ZnNiCoF6 [P-31c] by r2SCAN+U → modulus of the nickel nuclear quadrupole coupling e²Qq/h 0.596 MHz, highest pure quadrupole resonance frequency of nickel 0.298 MHz, electric field gradient V<sub>zz</sub> at Co 9.77 ×10²¹ V/m², Co-site field-gradient asymmetry parameter 0.00, modulus of the cobalt nuclear quadrupole coupling e²Qq/h 99.2 MHz, highest pure quadrupole resonance frequency of cobalt 21.3 MHz